Compound; Symmetry; Theory; Result
Cu₂ZnGeTe₂S₂; Fmm2, #42; r2SCAN; "nearest-neighbour bond length d(Cu–S) 2.30 Å; nearest-neighbour bond length d(Ge–S) 2.33 Å; nearest-neighbour bond length d(Zn–S) 2.43 Å; nearest-neighbour bond length d(Cu–Te) 2.56 Å"
Nb₂Co₂Zn; Immm, #71; r2SCAN; "d_NN(Co–Co) 2.32 Å; nearest-neighbour bond length d(Co–Zn) 2.40 Å; nearest-neighbour bond length d(Nb–Co) 2.49 Å"
RhPt9Zn2; P4/mmm; r2SCAN; "nearest-neighbour bond length d(Pt–Zn) 2.74 Å; d_NN(Pt–Pt) 2.75 Å; nearest-neighbour bond length d(Rh–Pt) 2.76 Å"
Ta₂TeS₃; Imm2, #44; r2SCAN+rVV10; "nearest-neighbour bond length d(Ta–S) 2.42 Å; nearest-neighbour bond length d(Ta–Te) 2.79 Å"
Ca₂HfZrAs₄; P2/m, #10; r2SCAN; "nearest-neighbour bond length d(Hf–As) 2.74 Å; nearest-neighbour bond length d(Zr–As) 2.75 Å; nearest-neighbour bond length d(Ca–As) 2.94 Å"
Ti2AgC; R-3m; r2SCAN; "nearest-neighbour bond length d(Ti–C) 2.10 Å; nearest-neighbour bond length d(Ti–Ag) 2.95 Å"
Pr2ZrS5; Pnma; r2SCAN; "nearest-neighbour bond length d(Zr–S) 2.56 Å; nearest-neighbour bond length d(Pr–S) 2.92 Å"
Sr4PtZn3; Pmm2; r2SCAN; "nearest-neighbour bond length d(Pt–Zn) 2.58 Å; d_NN(Zn–Zn) 2.62 Å; nearest-neighbour bond length d(Sr–Pt) 3.16 Å; nearest-neighbour bond length d(Sr–Zn) 3.19 Å"
TaNbW₁₄; Cmmm, #65; r2SCAN; "d_NN(W–W) 2.73 Å; nearest-neighbour bond length d(Nb–W) 2.76 Å; nearest-neighbour bond length d(Ta–W) 2.76 Å"
Y₂MgZr₃N₆; C2/m, #12; r2SCAN; "nearest-neighbour bond length d(Zr–N) 2.21 Å; nearest-neighbour bond length d(Mg–N) 2.34 Å; nearest-neighbour bond length d(Y–N) 2.36 Å"
TaNb₄Mo₅; P4/mmm, #123; r2SCAN; "nearest-neighbour bond length d(Nb–Mo) 2.78 Å; nearest-neighbour bond length d(Ta–Mo) 2.79 Å"
TiIr; Amm2, #38; r2SCAN; nearest-neighbour bond length d(Ti–Ir) 2.59 Å